DFT results

an intermediate of the gas-phase protolysis SiH(N(CH3)2)3 + HBr → SiHBr(N(CH3)2)2 + HN(CH3)2 (spin multiplicity 1, reacting bonds limited to the existing Si-N and the new H-N) was studied in ωB97X-D3(BJ), where its ΔS(298 K, 1 bar) relative to separated reactants equals -140.5 J/(mol K) and its Hirshfeld fragment charge (first reactant) equals 0.46 e.
An O atom (bonded to 3 Ga; 3.90 Å from the defect) at an O vacancy (charge 0; the missing O was bonded to 3 Ga; nearest metals Ga at 1.6 Å, Ga at 1.7 Å, Ga at 2.3 Å, Ga at 3.2 Å and Ga at 3.3 Å) in a-Ga-Zn-O (cation ratio Ga:Zn = 5:1) was studied in r2SCAN (remark: such values missed their lab check; a learned potential made the glass; includes a lasting rearrangement of the glass), where its ¹⁷O QCC (C_Q) equals 5.87 MHz and its electric field gradient asymmetry parameter equals 0.02.
Within r2SCAN, B on Mg's site in MgZn3Se4 in P-43m (an ordered alloy) is found to have a distance between B and its nearest neighbor Se in the +1 charge state of 2.13 Å and a boron displacement from the lattice site in the +1 charge state of 0.02 Å.
Within ωB97M-V/C-PCM//B3LYP-D4 with no outer waters and a literature proton hydration energy, the dissociation of aqueous [RhCl(H2O)5]²⁺ into [RhCl(OH)(H2O)4]⁺ and H⁺ (remark: the same calculation in ωB97M-V/SMD missed its lab check) is found to have an acid ionization constant (pK_a) at 25 °C of -6.9.
Within HSE06 on r²SCAN+rVV10 geometries, polar orthorhombic (Pca21) Hf0.5Zr0.5O2 with Er on 6.25% of the cation sites and compensating vacancies on 1.56% of the O sites ((001) film at 0% biaxial strain, one quasi-random Hf15Zr15Er2O63 cell, uniform polarization reversal with oxygen crossing the cation planes, through Pbcm) (remark: 4f levels left out) is found to have a calculated band gap (at the transition state) of 4.84 eV.
Sb incorporated on the O sublattice in tetragonal IrO2 in P42/mnm, No. 136 (element-rich limits at μi = μi(pure element) or where a vacancy formation energy reaches zero, other compounds neglected) was studied in RPBE on r²SCAN geometries (remark: not checked against measurements), where its defect formation energy of dissolved Sb, Ir-rich chemical potentials, bulk Sb reference equals 5.67 eV and its defect formation energy of dissolved Sb, O-rich chemical potentials, bulk Sb reference equals 6.58 eV.
Within optB88-vdW//rev-vdW-DF2, the splitting of surface-bound H2O into surface-bound OH and H on the Al/Rh-terminated (110) face of RhAl already carrying 3.0 AlCl adsorbates per square nanometer (surface cell area 1.01 nm²) (remark: the same calculation in rev-vdW-DF2 missed its lab check on clean surfaces' barriers; the search may have missed a lower arrangement of the layer; any barrier to entering the layer is left out) is found to have an apparent activation energy relative to the gas-phase reactant of -0.05 eV.
Within optB88-vdW on rev-vdW-DF2 geometries, an ordered monolayer of the phosphonic acid C12H24F3O3P (R-PO(OH)2 → RPO3H* + ½ H2, R = 12,12,12-trifluorododecyl) on bare Ag(111) (3.97 molecules per nm², 2 per cell) (remark: not checked against measurements; noisy by about 0.05 eV) is found to have a work function of the bare surface of 4.81 eV.